{"compound": "Fe2TlS2(100) slab", "space_group": "I4/mmm, no. 139", "system": "thickness t = 5.4 Å", "method": "BEEF-vdW", "remark": "doubtful: it includes the strain energy of another functional's geometry", "γ_surf [J/m^2]": 0.74}
{"compound": "Tm", "system": "(001)-oriented film, roughly 8 Å in thickness, outermost Tm sites occupied by La", "method": "LDA (VWN)", "remark": "doubtful", "magnetic moment per atom [μB per atom]": 0.47}